Calculated properties

compound  space group  case  theory  remark  result
As1 La2 P4 Sc3  Imm2, orthorhombic  (010) in-plane biaxial strain of +0.8%  r2SCAN  -  distance from As to its farthest first-shell neighbor 3.004 Å; strain component in the direction normal to (010) -0.331 %
Bi1 Fe1 O6 Pb1 Sr1  F-43m, cubic  -  r2SCAN  not the ground state; doubtful: the run may have ended in a false, metastable or unconverged electronic or spin state; without LO-TO splitting  highest Γ-point phonon frequency 439 1/cm
Cu2 Y1 Zn3  Cmmm, orthorhombic  -  HSE06  without LO-TO splitting  highest Γ-point phonon frequency 241 1/cm
Mo1 P2  Cmc2_1, orthorhombic  -  PBEsol  doubtful  electron-phonon interaction constant lambda 0.181; electron mean free path λ (300 K) 16.44 nm
Ga3 O8 Sc1 Zn2  R-3m, rhombohedral  -  PBEsol  -  hole conductivity effective mass (directional harmonic mean) 1.522 m_e; Voigt–Reuss–Hill shear modulus 75.79 GPa; Young's modulus E in the Hill approximation 199.0 GPa; elastic modulus C11 293.4 GPa; elastic modulus C12 125.4 GPa
C1 Mo1 N1 Nb1  P-6m2, hexagonal  -  r2SCAN  -  phonon resistivity ρ_ph perpendicular to c at room temperature 58.93 μΩ·cm; e-ph resistivity at room temperature (I ∥ c) 133.6 μΩ·cm; electron-phonon interaction constant lambda 0.639; electron mean free path λ (300 K) 2.964 nm
Fe1 Mn2 Si1  F-43m, cubic  -  PBEsol+DMFT  not the ground state  largest paramagnetic-state d-shell local moment at long times 2.713 μ_B; maximum equal-time d-shell moment 3.062 μ_B
Ba4 Br1 Cl3 Se2  Cm, monoclinic  -  PET-OMAD-S+D3(BJ) (machine-learned potential)  without LO-TO splitting  highest Γ-point phonon frequency 186 1/cm
Fe1 Pd1 Pt2  P4/mmm, tetragonal  [110] axis strained by +1.5%, remaining dimensions unchanged  r2SCAN  without LO-TO splitting  highest Γ-point phonon frequency 209 1/cm
La1 Li1 O2  P6_3/mmc, hexagonal  -  HISS  -  calculated bandgap 5.21 eV
Cu3 K1 Li2 P2  R-3m, rhombohedral  -  HSE06  -  calculated direct band gap 0.987 eV; hole conductivity effective mass (directional harmonic mean) 0.281 m_e
CaZnGa4O8  F-43m  -  TASK  -  CBM effective mass 0.31 m_e